Computed values

Formula & System & Functional & Remark & Result \\
\hline
glassy HfAl2O5 & reaction Al-O + H2 → Al-H + H-O of one molecule with one Al-O bond, unreacted molecule adjacent to a 1.8 Å bond picked for a low-energy TS, target Al 4-fold coordinated by O, leaving O 3-fold by Al at 120° and 131° to the bond & r2SCAN+rVV10 & a learned potential made the glass; other bonds change too & distance from the attacked Al to the leaving O 3.16 Å; distance from the attacked Al to the molecule's attacking H 2.56 Å; distance from the molecule's attacking H to the transferred H 0.75 Å; distance from the leaving O to the transferred H 2.62 Å \\
glassy Al2SiO5 & reaction Al-O + NH3 → Al-NH2 + H-O of one molecule with one Al-O bond, in the cleavage product of an individual 1.7 Å Al–O bond chosen for a low-lying transition state, target Al bearing 4 O, departing O shared by 2 Al, bridging angle 126° & r2SCAN+rVV10 & a learned potential made the glass; other bonds change too; the attacked bond doesn't fully break & distance from the attacked Al to the leaving O 1.90 Å; distance from the attacked Al to the molecule's N 1.97 Å; distance from the molecule's N to the transferred H 2.55 Å; distance from the leaving O to the transferred H 0.97 Å \\
glassy LaAlO3 & reaction Al-O + H2 → Al-H + H-O of one molecule with one Al-O bond, at one 1.78 Å bond picked for a low transition state, with the attacked Al bonded to 4 O, and the leaving O to 3 Al and 1 La at angles of 91°, 92° and 175° to the bond, with the molecule beside it, before it reacts & r2SCAN+rVV10 & a learned potential made the glass & distance from the attacked Al to the leaving O 1.78 Å; distance from the attacked Al to the molecule's attacking H 3.21 Å; distance from the molecule's attacking H to the transferred H 0.75 Å; distance from the leaving O to the transferred H 2.88 Å \\